reaction Rh(Cp)* + O* → Rh* + cyclo[CH(O)CHCHCHCH]* on Rh(100) | harmonic transition-state theory on RPBE//rev-vdW-DF2 | log10 of the forward reaction rate per site in s⁻¹ at unit coverages and 200 °C: -14.2 | log10 of the forward reaction rate per site in s⁻¹ at unit coverages and 300 °C: -9.7 | log10 of the forward reaction rate per site in s⁻¹ at unit coverages and 400 °C: -6.6 | log10 k_b (s⁻¹ per site, unit coverages) at 300 °C: 0.1
splitting of surface-bound N2O into surface-bound N2 and one oxygen adatom on iridium (111) precovered with methylcyclopentadienyl at an areal density of 1.9 nm⁻², 1.61 nm² cell | harmonic transition-state theory on rev-vdW-DF2 (remark: this method missed its lab check on clean surfaces' barriers) | log10 k_f(200 °C) in s⁻¹: 12.9 | log10 k_f(300 °C) in s⁻¹: 12.9 | log10 k_f(400 °C) in s⁻¹: 12.9 | log10 k_b (s⁻¹ per site, unit coverages) at 300 °C: -5.1 | log10 of the reactive uptake coefficient at 300 °C, excluding site blocking by the layer: 0.0
reaction Mo((CH3)3CN)2(N(CH3)2)2* + O* → Mo((CH3)3CN)2(CH3NCH2)(N(CH3)2)* + OH* on Mo(321) precovered with 7.8 O per nm², 1.67 nm² cell | harmonic transition-state theory on rev-vdW-DF2 (remark: this method missed its lab check on clean surfaces' barriers; the layer rearranges into a higher form than its reference, and a lower one may exist; it may split as it lands; may be too fast, as any rise to the separated fragments isn't counted) | log10 of the forward reaction rate per site in s⁻¹ at unit coverages and 200 °C: -5.7 | log10 of the forward reaction rate per site in s⁻¹ at unit coverages and 300 °C: -2.4 | log10 of the forward reaction rate per site in s⁻¹ at unit coverages and 400 °C: -0.1